HfZr2N3 in Cmcm, orthorhombic, (001)-plane biaxial strain: -2%
functional: PET-OMAD-S (machine-learned potential)
energy relative to the unstrained structure: 19.48 meV per atom
direction-averaged in-plane stress σ_ip (positive for tension): -13.98 GPa

YScTa2O8 in P2, +0.8% uniaxial strain along [010]
functional: GGA-PBEsol
energy relative to the unstrained structure: 0.152 meV per atom
uniaxial stress (tension positive): 0.769 GPa

ordered Ga0.5Al0.5N in P3m1, trigonal, (0001)-plane biaxial strain: -1%
functional: PET-MAD-S 1.6 (machine-learned potential)
energy relative to the unstrained structure: 3.047 meV per atom
direction-averaged in-plane stress σ_ip (positive for tension): -4.556 GPa

LiBaGaP2 in I-4m2, tetragonal, -1% uniaxial strain parallel to [001]
functional: MACE-MPA-0 (machine-learned potential)
energy relative to the unstrained structure: 0.437 meV per atom
uniaxial stress (tension positive): -0.632 GPa

wurtzite indium phosphide in P63mc, hexagonal, (0001)-plane biaxial strain: +1%
functional: PBE+D3(BJ)
energy relative to the unstrained structure: 2.185 meV per atom
direction-averaged in-plane stress σ_ip (positive for tension): 1.311 GPa

ordered Sn0.5Ge0.5O2 in Pmn21, orthorhombic, +4.5% uniaxial strain parallel to [100]
functional: MACE-MPA-0+D3(BJ) (machine-learned potential)
energy relative to the unstrained structure: 17.82 meV per atom
uniaxial stress (tension positive): 11.39 GPa

Ga3Al3NP5 in Cm, +1% uniaxial strain along [010]
functional: GGA-PBE
energy relative to the unstrained structure: 0.735 meV per atom
uniaxial stress (tension positive): 1.265 GPa

Ga7P3Sb4 in R3m, rhombohedral, +1% uniaxial strain parallel to [0001]
functional: BLYP+D3(BJ)
energy relative to the unstrained structure: 0.892 meV per atom
uniaxial stress (tension positive): 1.112 GPa

In5GaSe6, 2D sheet, +0.75% equibiaxial in-plane strain
functional: GGA-PBEsol
energy relative to the unstrained structure: 0.802 meV per atom
avg. in-plane σ_2D (tension > 0): 0.535 N/m

ordered Sb2Se0.5Te2.5 in P1, triclinic, (100)-plane biaxial strain: +3%
functional: PET-OMat-S+D3(BJ) (machine-learned potential)
energy relative to the unstrained structure: 8.594 meV per atom
direction-averaged in-plane stress σ_ip (positive for tension): 1.378 GPa

ordered Sn0.2Si0.3Ge0.5 in I-4m2, tetragonal, +2.4% biaxial strain in (001), no Poisson relaxation
functional: vdW-DF
remark: doubtful
energy relative to the unstrained structure: 10.64 meV per atom

half-Heusler TiNiSn in F-43m, +2.25% biaxial strain in the (001) plane
functional: SCAN
energy relative to the unstrained structure: 14.66 meV per atom
direction-averaged in-plane stress σ_ip (positive for tension): 5.830 GPa

Sc5In2N7 in C2/m, -0.75% biaxial strain in the (001) plane
functional: r2SCAN meta-GGA
energy relative to the unstrained structure: 2.111 meV per atom
direction-averaged in-plane stress σ_ip (positive for tension): -3.503 GPa

YBiTe3 in R3m, rhombohedral, (0001)-plane biaxial strain: +1.6%
functional: DFT-LDA
energy relative to the unstrained structure: 3.133 meV per atom
direction-averaged in-plane stress σ_ip (positive for tension): 1.078 GPa

ordered Hf1.5Ti1.5N2O3 in Cm, monoclinic, +2.4% biaxial strain in (001), no Poisson relaxation
functional: SevenNet-l3i5+D3(BJ) (machine-learned potential)
energy relative to the unstrained structure: 19.52 meV per atom
direction-averaged in-plane stress σ_ip (positive for tension): 9.648 GPa

GeSi2O6 in C222, orthorhombic, ε = +3% along [010], all other strain components zero
functional: rigid-ion Morse (force field)
energy relative to the unstrained structure: 7.475 meV per atom
uniaxial stress (tension positive): 5.357 GPa

AlGa2N3 in Cmc21, +1.2% uniaxial strain along [010]
functional: WC
energy relative to the unstrained structure: 1.423 meV per atom
uniaxial stress (tension positive): 3.429 GPa

ordered PbSe0.25Te0.75 in R-3m, rhombohedral, +2.4% biaxial strain in (0001), no Poisson relaxation
functional: CHGNet 0.3.0 (machine-learned potential)
energy relative to the unstrained structure: 8.269 meV per atom
direction-averaged in-plane stress σ_ip (positive for tension): 1.639 GPa

ordered Cd0.5Hg0.5ClBr in P21/m, monoclinic, ε = +1.6% along [010], all other strain components zero
functional: PBE+D3(BJ)
energy relative to the unstrained structure: 0.624 meV per atom
uniaxial stress (tension positive): 0.620 GPa

HfWO4 in Pmn21, orthorhombic, (001)-plane biaxial strain: +1.2%
functional: PET-OMat-S (machine-learned potential)
remark: doubtful: it relaxed to a cell whose proportions differ from the given one's by over 8%
energy relative to the unstrained structure: 2.950 meV per atom
direction-averaged in-plane stress σ_ip (positive for tension): 3.148 GPa

Ba3ZrTi2O9 in P4mm, tetragonal, (001)-plane biaxial strain: -3.6%
functional: rigid-ion Morse (force field)
remark: doubtful
energy relative to the unstrained structure: 36.80 meV per atom
direction-averaged in-plane stress σ_ip (positive for tension): -13.00 GPa

TiWN in P31m, +2.4% biaxial strain in the (0001) plane, other dimensions held
functional: PET-MAD-S 1.6 (machine-learned potential)
energy relative to the unstrained structure: 23.57 meV per atom
direction-averaged in-plane stress σ_ip (positive for tension): 12.97 GPa

antimony trisulfide, 2D sheet, uniaxial Δa/a_0 = +0.8%, with a the shortest lattice vector
functional: PET-OMAD-S (machine-learned potential)
energy relative to the unstrained structure: 0.291 meV per atom
uniaxial stress (tension positive): 0.423 N/m

calcium orthostannate in Pbam, orthorhombic, shear strain of +3.6% between the [100] and [010] directions
functional: GGA-PBE
energy relative to the unstrained structure: 3.693 meV per atom
σ_shear: 2.407 GPa